Task: estimate the HSE06 on r2SCAN geometries result for a Ga atom (bonded to 5 O; to 4 O without the defect; 2.37 Å from the defect) at interstitial H (charge +1; as a hydroxyl; nearest metals Ga at 2.4 Å, Zn at 2.6 Å, In at 3.0 Å, Ga at 3.1 Å and Zn at 3.3 Å) in non-crystalline In–Ga–Zn oxide with [In]:[Ga]:[Zn] = 1:3:2 (remark: such values missed their lab check; a learned potential made the glass; the sign means little, as η is near 1).
Answer: ⁷¹Ga NMR quadrupolar coupling parameter C_Q 13.7 MHz

Task: estimate the r2SCAN+rVV10 result for a freestanding (001)-oriented antipolar Pbca ZrO2 thin film with a thickness of 6 cation layers (indexed on a 10.1 × 5.3 × 5.1 Å cell, bare, doped with 2 La for Zr and 1 O vacancy per 53 Å² cell, dopants in the second cation layer) (remark: not checked against measurements).
Answer: mean effective coordination number (ECoN) of La 8.0, average nearest-neighbor bond length of La 2.484 Å, mean net atomic charge of La from Bader analysis 2.16 e, minimum La–La separation 4.60 Å, min. V_O–La spacing 1.39 Å and mean per-bond change in bond vector at large distances from the dopants 0.03 Å

Task: estimate the DD-r2SCAN result for Li incorporated on the Ga sublattice (Li(Ga)) in zinc-blende GaP (F-43m) (net spin 1 μB at charge -1 and 0 μB at charge -2).
Answer: trap level E_t − E_v (−1/−2) 0.50 eV and trap depth E_c − E_t (−1/−2) 1.86 eV

Q: What does r2SCAN+rVV10 with HSE06 band edges give for a Ni interstitial (Ni(i)) in antimonselite (Sb2Se3) (remark: a lower state may be missing; a further charge may be stable)?
A: The lowest thermodynamically stable charge state is 0.00 e.

Q: What does DFT (r2SCAN) give for B on Si's site next to Sc on Si's site in 4H-SiC (P63mc) (4H polytype, charge -1, Cs symmetry, local vibrational mode: the highest of 4, in a phonon gap) (remark: its lab check passed, but had no case like this)?
A: The ¹¹B→¹⁰B isotope shift of the harmonic frequency for the defect's B atom is 5.4 cm^-1.

Q: What does r2SCAN on r2SCAN+rVV10 geometries give for 180° domain wall on (010) in ferroelectric orthorhombic Pca2_1 Hf0.5Zr0.5O2 with Y substituted for Hf at the wall (with the tetragonal pattern kept and the polar layers in register, cations ordered in planes that alternate along c, at -1% biaxial strain across the polar axis, charge -1, defect at (0, 0, 0) of the non-polar parent's cell, one defect per 53 Å² of wall, wall moving with oxygen staying in its cation tetrahedron) (remark: not checked against measurements; the wall slides freely from some places; uncorrected for its images' field, which can attract the wall)?
A: The overall energy barrier for the domain wall to pass the defect, easier direction is 0.350 eV and the overall energy barrier for the domain wall to pass the defect, harder direction is 0.485 eV.

Task: estimate the optB88-vdW on rev-vdW-DF2 geometries result for an ordered monolayer of the amine C12H27N (R-NH2 → RNH2*, R = dodecyl) on clean silver (111) surface (5.56 molecules per nm², 2 per cell) (remark: this kind of calculation missed its lab check; such changes were mostly too negative; noisy by about 0.05 eV; not every molecule is bonded to the surface).
Answer: ΔΦ -1.77 eV

Q: What does optB88-vdW on rev-vdW-DF2 geometries give for an ordered monolayer of the carboxylic acid C5H10O2 (R-COOH → RCOO* + ½ H2, R = butyl) on bare β-Mo2N(001) (remark: not checked against measurements; r2SCAN+rVV10's magnetism here may be an artefact; the uncoated surface has a lower, rebuilt form; a small difference, which magnifies errors)?
A: The reaction energy per additional molecule as coverage goes from 3.69 to 5.54 nm⁻² (negative if favourable) is -2.9 eV.

Task: estimate the r2SCAN ΔSCF on r2SCAN+rVV10 geometries result for an F atom (in C5H3F6O2; bonded to C; one of 6 alike) of reacted hexafluoroacetylacetone (enol) (turned into C5H3F6O2 (with H from the slab, on Si)) on Si(111), with one H on each top Si atom (coverage 0.87 per nm²) (remark: not checked against measurements; other products may be lower).
Answer: core-level F 1s binding-energy shift relative to F bonded to C in gaseous Hhfac, a mean over 6 such atoms -1.70 eV, initial-state part of the F 1s shift (relative to F bonded to C in gaseous Hhfac, a mean over 6 such atoms) -0.80 eV and final-state (screening) part of the F 1s shift (relative to F bonded to C in gaseous Hhfac, a mean over 6 such atoms) -0.90 eV

Q: What does LAK on r2SCAN geometries give for an O atom (bonded to 3 In and 1 Ga; 3.33 Å from the defect) at an O vacancy with one H 3.3 Å away (charge -1; as H on metal; the missing O was bonded to 2 Ga and 1 Zn; the metals nearest to the vacant site are Ga at 1.6 Å, In at 2.0 Å, Ga at 2.2 Å, Zn at 3.3 Å and In at 3.7 Å) in non-crystalline In–Ga–Zn oxide with [In]:[Ga]:[Zn] = 10:1:1 (remark: such values missed their lab check; a learned potential made the glass; it may ionize in a larger cell; metals trap two of the electrons, and in HSE06 such forms are almost never as stable as charge +1; includes a lasting rearrangement of the glass)?
A: The ¹⁷O quadrupole coupling C_Q (eQV_zz/h) is -2.21 MHz.

Q: What does G0W0@ωB97X-D3(BJ)//ωB97X-D3(BJ) give for gaseous Co(CO)2(NO) (name: dicarbonyl(nitrosyl)cobalt) (remark: not checked against measurements; spin-contaminated)?
A: The binding energy of occupied level 19 counted down from the HOMO, degenerate levels counted once is 19.5 eV, the binding energy of occupied level 20 counted down from the HOMO, degenerate levels counted once is 20.6 eV, the binding energy of occupied level 21 counted down from the HOMO, degenerate levels counted once is 22.3 eV, the binding energy of occupied level 22 counted down from the HOMO, degenerate levels counted once is 34.6 eV and the binding energy of occupied level 23 counted down from the HOMO, degenerate levels counted once is 35.5 eV.

Task: estimate the B2GP-PLYP-D3(BJ)//ωB97X-D3(BJ) result for gaseous SbMe2(NEtMe) (name: (ethylmethylamido)dimethylantimony) (remark: not checked against measurements).
Answer: vertical IE 7.74 eV and first adiabatic ionization energy 7.14 eV

Task: estimate the ωB97M-V//r2SCAN+rVV10 result for the reaction GaCl3(g) + NH2* → NH(GaCl2)* + HCl(g) (exchange with a surface group; the two bonds swap partners) at a surface Ga atom on GaN (10-10) surface, otherwise clean (a neighbouring N bears H, 1.32 nm² cell) (remark: not checked against measurements; other bonds change too; the saddle covers only part of the step).
Answer: overall barrier height, largest energy difference between any state and a later, higher one, counting desorption 3.28 eV

Q: What does harmonic transition-state theory on RPBE//rev-vdW-DF2 give for the formation of Al(C2H5)2* and C2H5* from Al(C2H5)3* on the Al/Co-terminated (110) facet of CoAl already carrying 17.6 Co adatoms per nm² (0.91 nm² cell) (remark: the barrier may be far too high, as the path may not begin at the reactant's lowest pose; may include the slab's own magnetism; the barrier may be far too high, as the top wasn't joined to the reactant; the barrier may be too low, as DFT didn't follow the whole path; no saddle, as the path falls straight to the products; may be too fast, as any rise to the separated fragments isn't counted)?
A: The log10 of the reaction probability per gas-surface collision at 300 °C is -19.3.

Task: estimate the CCSD(T)//ωB97X-D3(BJ) result for the gas-phase protolysis W(NH2)3Br2 + NH3 → W(NH2)4Br + HBr (remark: the same calculation in ωB97M-V missed its lab check on transition metals' reaction enthalpies; strong spin-orbit coupling is left out).
Answer: enthalpy change of the reaction at 298 K 65.1 kJ/mol

Task: estimate the r2SCAN molecular dynamics result for the recoil ejection of C from the surface of diamond(111), with one H on each top C atom (kick along the outward normal to the C atom, which has 4 C-C bonds to the surface and lies 1.59 Å below the highest atom, 0.88 nm² cell at 0 K) (remark: this method missed its lab check on differences between elements' cohesive energies; from the kinematics of one elastic head-on hit from behind, so not a sputtering threshold).
Answer: He ion energy at which the maximum energy transfer equals the threshold recoil energy 33.3 eV, Ne ion energy at which the maximum energy transfer equals the threshold recoil energy 26.7 eV, Ar ion energy at which the maximum energy transfer equals the threshold recoil energy 35.2 eV, Kr ion energy at which the maximum energy transfer equals the threshold recoil energy 57.0 eV, Xe ion energy at which the maximum energy transfer equals the threshold recoil energy 81.4 eV and minimum electron kinetic energy needed to reach the recoil threshold 122 keV

Q: What does r2SCAN+rVV10 on rev-vdW-DF2 geometries give for an ordered monolayer of the carboxylic acid C13H26O2 (R-COOH → RCOO* + H*, R = dodecyl, H* on a surface anion) on clean alpha-Al2O3 (1-102) (2.74 molecules per nm², 2 per cell) (remark: this kind of calculation missed its lab check; such changes were mostly too negative)?
A: The ΔWF upon coating (vacuum-level offset, band bending not included) is -1.03 eV.

Task: estimate the HSE06 ΔSCF on r2SCAN+rVV10 geometries result for a surface Al atom (bonded to 3 N, and to N of the adsorbate; 0.2 Å above the adsorbate-free surface's top heavy atom) beside the adsorbed product of the step SiH3(NiPr2) → SiH3* + NiPr2* on pristine AlN(10-10) (coverage 1.08 per nm²) (remark: its lab check passed, but had no case like this; its calibration, in a metal, may not carry over; the product may have lower forms).
Answer: Al 2p3/2 binding energy (referenced to the vacuum level of the adsorbate-free surface, calibrated to one measured line) 78.13 eV

Task: estimate the r2SCAN+rVV10//rev-vdW-DF2 result for F transfer to the surface (WOF4* → WOF3* + F*) on the Si-terminated (112) slab of tetragonal WSi2 with a preadsorbed H layer of 7.2 atoms nm⁻² (1.24 nm² cell) (remark: the same calculation in rev-vdW-DF2 missed its lab check on clean surfaces' barriers; the barrier may be too high, as the path starts above the reactants' lowest state; the layer rearranges into a higher form than its reference, and a lower one may exist).
Answer: forward barrier E_a,fwd, referenced to the adsorbed reactant 0.76 eV

Q: What does PBEsol ΔSCF on HSE06 geometries give for an added F atom (bonded to 2 Hf at 2.06 to 2.26 Å with an angle of 119°; 2.7 Å into the amorphous HfO2 from the interface) at an O vacancy with added 2 F (charge +2; 0.9 Å into the amorphous HfO2 from the interface) in a stack of amorphous HfO2 on an amorphous InGaZnO4 substrate (remark: atoms' shifts narrowly missed their lab check; one small model of the interface; includes a wider rearrangement of the stack; atoms move off their sites)?
A: The core-level F 1s binding energy (on a scale that puts the mean O 1s line of the amorphous HfO2 at 531 eV, calibrated to one measured line of each element) is 685.97 eV.

Task: estimate the DFT (r2SCAN) result for an O atom (bonded to 1 In and 3 Zn; 3.72 Å from the defect) at an O vacancy (charge +2; the missing O was bonded to 4 Zn; nearest metals Zn at 1.9 Å, Zn at 2.0 Å, Zn at 2.1 Å, Zn at 2.9 Å and Zn at 3.3 Å) in a-In-Zn-O (cation ratio In:Zn = 1:5) (remark: such values missed their lab check; a learned potential made the glass).
Answer: ¹⁷O quadrupole coupling C_Q (eQV_zz/h) 1.25 MHz and quadrupolar asymmetry parameter η_Q 0.70

Task: estimate the HSE06 ΔSCF on r2SCAN+rVV10 geometries result for a C atom (in C8H25N4Sn; bonded to 3 H and N; one of 8 alike) of reacted Sn(NMe2)4 (turned into C8H25N4Sn (with H from the slab, on Hf and O)) on hydroxylated (001) face of monoclinic-phase HfO2 bearing 7.6 bridging OH groups per square nanometer (coverage 0.95 per nm²) (remark: not checked against measurements; other products may be lower).
Answer: C 1s core-level shift relative to C bonded to 3 H and N in gas-phase Sn(NMe2)4 0.01 eV

Task: estimate the rev-vdW-DF2 result for the reaction (Cp)* → cyclo[CCHCHCHCH]* + H* on Si/Ti-terminated C54-TiSi2(131) (axes a < b < c) (remark: this method missed its lab check).
Answer: forward barrier E_a,fwd, referenced to the adsorbed reactant 1.44 eV

Q: What does DFT (r2SCAN) give for Ge incorporated on the Si sublattice complexed with Hf incorporated on the Si sublattice (Ge(Si)–Hf(Si)) in beta-N4Si3 (net spin 0 μB at charge 0 and 1 μB at charge -1) (remark: one charge is never the lowest (negative U); the pair isn't bound at some charges; such values missed their lab check)?
A: The emission linewidth at 0 K for hole capture by the -1 charge state is 0.59 eV.

Q: What does hybrid DFT (HSE06) give for nitrogen vacancy (V_N) in the vicinity of the SiO2/GaN(1-100) interface (0.5 Å into the GaN from interface 1, at a site bonded to 3 Ga + 1 Si) (remark: one site in one model; one charge is only metastable; this method missed its lab check)?
A: The vertical charge transition level above the GaN VBM (charge -3 → -2) is 3.73 eV, the reorganization energy in the final charge state, q = -3 → -2 is 0.93 eV and the ΔQ (-2/-3) is 4.7 amu^½ Å.

Task: estimate the binary-encounter-Bethe (BEB) theory on G0W0 levels//ωB97X-D3(BJ) result for gaseous Mo(OEt) (name: ethoxomolybdenum) (remark: not checked against measurements).
Answer: Maxwellian electron-impact ionization rate coefficient at T_e = 2 eV 1.2e-15 m³/s, Maxwellian electron-impact ionization rate coefficient at T_e = 3 eV 6.5e-15 m³/s, Maxwellian electron-impact ionization rate coefficient at T_e = 5 eV 3.1e-14 m³/s and Maxwellian electron-impact ionization rate coefficient at T_e = 10 eV 1.3e-13 m³/s

Task: estimate the HISS result for Ni on Mg's site in MgO (Fm-3m) (net spin 2 μB at charge 0 and 1 μB at charge -1) (remark: such values missed their lab check).
Answer: reorganization energy in charge state 0, from the optimized geometry of charge state -1 1.47 eV, Huang–Rhys factor for lattice relaxation after the charge-state change -1 → 0, evaluated in charge state 0 20, effective phonon energy ħΩ in charge state 0, along the 0/-1 configuration coordinate 68 meV, reorganization energy in charge state -1, from the optimized geometry of charge state 0 1.50 eV, Huang–Rhys factor for lattice relaxation after the charge-state change 0 → -1, evaluated in charge state -1 21 and effective phonon energy ħΩ in charge state -1, along the 0/-1 configuration coordinate 68 meV

Task: estimate the rev-vdW-DF2 result for the band of the symmetric N-C stretch of CH3 bonded to N (one mode per cell) at the reacting site after the step SiMe3* → SiMe2* + Me* (earlier: SiMe3(NMe2) dissociates at its bond to NMe2) on pristine Al(111) (1.1 nm² cell) (remark: not checked against measurements; the product may have lower forms).
Answer: infrared intensity per cell for polarization perpendicular to the surface 12 km/mol

Q: What does LAK on r2SCAN geometries give for an O atom (bonded to 2 Ga and 1 Zn at 1.82 to 2.00 Å) in a-Ga-Zn-O (cation ratio Ga:Zn = 5:1) (defect-free, quenched sample 6) (remark: such values missed their lab check; a learned potential made the glass)?
A: The ¹⁷O quadrupole coupling C_Q (eQV_zz/h) is 5.36 MHz.

Task: estimate the hybrid DFT (HSE06) result for La incorporated on the Zr sublattice complexed with Y incorporated on the Hf sublattice (La(Zr)–Y(Hf)) in HfO4Zr (Pc) (an ordered alloy, in its lowest form at each charge) (remark: not checked against measurements).
Answer: ΔE_f (q = 0) at a hydrostatic volume change ΔV/V_0 = -1.5% 427 meV, ΔE_f (q = 0) at a hydrostatic volume change ΔV/V_0 = +1.5% -415 meV, strain-induced shift in formation energy under -2% in-plane biaxial strain on (001), charge state q = 0 635 meV, strain-induced shift in formation energy under +2% in-plane biaxial strain on (001), charge state q = 0 -587 meV, formation energy relative to the unstrained crystal at -1% strain under [100] uniaxial stress, defect charge 0 101 meV and formation energy relative to the unstrained crystal at +1% strain under [100] uniaxial stress, defect charge 0 -96 meV

Task: estimate the HSE06 on r2SCAN geometries result for BP (F-43m) at 3.12% Si occupancy of the B site (1.3×10²¹ Si atoms per cm³) (periodic array of neutral dopants, at the undoped r2SCAN lattice, no spin-orbit coupling) (remark: not checked against measurements).
Answer: electron–dopant scattering potential (rms matrix element × cell volume) for states 0.69 Å⁻¹ apart and 0.04 eV from the band edge 9 eV Å³

Task: estimate the r2SCAN with semicore states result for an In atom (bonded to 6 O at 2.14 to 2.30 Å) in a-In-Zn-O (cation ratio In:Zn = 1:3) (defect-free, quenched sample 7) (remark: such values missed their lab check, which had only other elements; a learned potential made the glass).
Answer: ¹¹⁵In quadrupolar coupling constant C_Q -190 MHz